Simulation summary

- transfer of one oxygen atom from N2O* to the surface, leaving N2*, on Mo(110) initially covered with 2.3 EtCp groups/nm², in-plane cell area 1.75 nm²: rev-vdW-DF2 N-O distance in the transition state (breaking bond) 1.68 Å, magnitude of the transition state's imaginary frequency (rigid slab) 384 cm-1, net Bader charge on the adsorbate in the transition state -1.72 e, zero-point correction to the forward barrier -0.03 eV
- N2O(ads) → N2(ads) + O(ads) on Me-amd-precovered (2.5 nm⁻²) Ir(111), 1.61 nm² cell, Me-amd: N,N'-dimethylacetamidinate: rev-vdW-DF2 N-O distance in the transition state (breaking bond) 1.55 Å, magnitude of the transition state's imaginary frequency (rigid slab) 397 cm-1, net Bader charge on the adsorbate in the transition state -0.92 e, zero-point correction to the forward barrier -0.03 eV